First-principles data

With HSE06, we obtain for MgK2SiTeSe3 (space group Cm) a calculated band gap of 3.08 eV.